perfect-lattice fcc Cu, mode I loading normal to (114) at 0 K, fixed cross-section, no shear, slip suppressed by the minimum cell size, tension positive by RPBE -> normal stress at 32.25% strain 18.1 GPa, normal stress at 33% strain 18.1 GPa, normal stress at 36% strain 18.1 GPa, normal stress at 39% strain 17.9 GPa